Simulation summary

Formula; Symmetry; System; Functional; Result
monoclinic RbLiZn3O4; Cm, monoclinic; carriers: holes; HSE06 hybrid DFT; "HSE06 hole effective mass along the lightest direction 1.21 m₀; maximum effective mass of holes over all directions with the HSE06 hybrid functional 5.57 m₀; assured hole density-of-states effective mass (HSE06) 2.66 m₀; valence band complexity factor N_v*K* from HSE06 1.5; assured hole Fermi surface complexity factor (HSE06) 1.5; smallest HSE06-calculated vertical energy distance from the hole band to the next band near the VB edge 0.03 eV"
tetragonal AgGa2AsTe2; I-4m2, tetragonal; -; r2SCAN+rVV10; enthalpy of formation -0.3 eV atom⁻¹